First-principles data

At the r²SCAN level, MgN4W2Zn in P-3m1 shows a cohesive energy including spin-orbit coupling of 5.42 eV/atom. According to r²SCAN+rVV10, AuK3Se13 in P2/c has a formation energy per atom of -0.46 eV/atom.